Calculated properties

With HSE06, we obtain for Sn4SiGe3O16 (Imm2) (remark: doubtful: it includes the strain energy of another functional's geometry) an energy of mixing from SnGeO4 and SnSiO4 in the Immm structure of 4.820 meV/atom. With rev-vdW-DF2, we obtain for a two-dimensional crystal of Ni₂P₂As₃F₃ (Cm) (2 layers) a cleavage energy of 0.20 J/m2. With HSE06, we obtain for Ba-site Y (YBa) (5-fold site) in Ba₂S₃ (I4₁md) (25% Y) (remark: doubtful) a computed widest gap near the Fermi level of 0.632 eV, a net spin moment of the cell of 0.333 μB and a largest spin moment on one atom of 0.113 μB. With PBEsol, we obtain for a neutral Ni vacancy (next to 6 Al, 2 Co, 4 Ni and 2 Ti) in TiCoNi2Al2 (Amm2) (24-atom cell) a mean outward shift of the defect site's first shell of neighbours of -0.007 Å and a largest shift of a host atom of 0.078 Å. Calculations on BiSbSTe₂ (R3m) with HSE06 yield a computed smallest direct gap of 0.691 eV. With r2SCAN, we obtain for the (100) surface of YAlSi (Cmcm) (4.0 Å film) a density of states within about 0.2 eV of the Fermi level of 0.456 states/eV per atom. With PBEsol, we obtain for the (11-20) surface of Ge3C (R3m) (5.5 Å film) a work function of 4.69 eV. Calculations on high-temperature barium germanate with PBEsol yield an energy of formation of -2.39 eV/atom. Calculations on iron palladium (101̄0) (P6₃/mmc) (4.6 Å film) with MEAM (force field) yield a surface energy of 1.80 J/m2. Calculations on a sheet of tetragonal BiOBr (P4/nmm) (1 layer) with optB86b-vdW (remark: doubtful: it includes the strain energy of another functional's geometry) yield an energy of formation of -1.35 eV/atom. Calculations on hafnium germanate (100) (Cmmm) (9.7 Å film) with MACE-MPA-0 (machine-learned potential) yield a surface energy of 0.76 J/m2. With PBEsol, we obtain for neutral H at an interstitial site (Hᵢ) in CsCl-type LiHg (32-atom cell) a largest shift of a host atom of 0.299 Å.